Calculated properties

[r2SCAN+rVV10] trigonal TlLaCdBr6 (P-31c): nearest neighbours (Cd–Br) = 2.78 Å, nearest neighbours (La–Br) = 2.95 Å, nearest neighbours (Tl–Br) = 3.26 Å
[r2SCAN shifted to the HSE06 gap] orthorhombic Sc2ZrF11 (Ibam): refractive index at long wavelengths = 1.63, electronic permittivity = 2.66, refractive index at 589 nm = 1.70, birefringence at long wavelengths = 0.289, birefringence at 589 nm = 0.421, Abbe number = 7.8
[r2SCAN+U] triclinic MgTi2Si4O12 (P1): gap slope with pressure = -1.5 meV/GPa, computed gap slope with log volume = 0.18 eV, computed least direct gap slope with log volume = 0.19 eV, log moment slope with log volume = 0.24, hydrostatic bulk modulus = 126 GPa
[r2SCAN] orthorhombic NaReO2F2 (Cmcm): sizes of spin moments (with spin-orbit coupling, Re) = 0.25 μB
[r2SCAN] orthorhombic Ti3PtN (Imma): computed band gap = 0.00 eV
[r2SCAN] tetragonal URh6Pb (P4/mmm): energy of formation = -0.39 eV/atom
[r2SCAN] rhombohedral LiCe3Pa3S8 (R-3m): mean Bader charge (Li) = 0.91 e, mean Bader charge (Ce) = 1.60 e, mean Bader charge (Pa) = 1.92 e, mean Bader charge (S) = -1.43 e
[r2SCAN] tetragonal Rb4Mg3F10 (I4/mmm): electron density of states mass = 0.70 m_e, effective density of conduction states at 300 K = 1.5e+19 per cm³, distance to the next conduction band = 0.89 eV, hole mass = 13 m_e, hole density of states mass = 12 m_e, effective density of valence states at 300 K = 1.1e+21 per cm³